1. LiScAuAl [F-43m]: N12-SX calculated energy band gap 0.74 eV
2. Pd8Au3 [C2/m]: DFT (PBEsol) calculated energy band gap 0.00 eV
3. Ir2Co [#12]: hybrid DFT (HSE06) calculated energy band gap 0.00 eV
4. Ru3B [#63], (110) facet, 13.3 Å thick: hybrid DFT (HSE06) calculated energy band gap 0.00 eV
5. In2BSb3 [#119], (100) facet, 6.4 Å thick: hybrid DFT (HSE06) calculated energy band gap 0.00 eV
6. Zr2AsN, (110) film, about 8 Å thick ({100} on the underlying cubic axes), with C for the outermost As: DFT (PBEsol) calculated energy band gap 0.00 eV
7. LiCu3 [#166]: WC calculated energy band gap 0.00 eV
8. Ba4LaO5 [#79], (100) facet, 4.3 Å thick: HSEsol calculated energy band gap 0.00 eV
9. HfAgCuIn, thin (110)-oriented layer, around 14 angstroms thick, outermost silver swapped out for palladium: hybrid DFT (HSE06) calculated energy band gap 0.00 eV
10. MnFe4Ni5 [#83]: hybrid DFT (HSE06) calculated energy band gap 0.00 eV
11. MoMn2Al [#225], (110) facet, 4.1 Å thick: PBEsol+DMFT calculated energy band gap 0.00 eV
12. Bi3Sb5O4S8 [#44]: HSE06+D3(BJ) calculated energy band gap 0.57 eV
13. HgZn2O3 [Fdd2], (010) surface, 15.3 Å film: optB88-vdW calculated energy band gap 0.45 eV
14. Ir3PtGa4 [#123], (110) facet, 6.2 Å thick: HISS calculated energy band gap 0.00 eV
15. Ti3Ir2Ge3 [#189], (10-10) facet, 18.3 Å thick: SOGGA calculated energy band gap 0.00 eV
16. Al5P3Sb2 [#44]: hybrid DFT (HSE06) calculated energy band gap 0.91 eV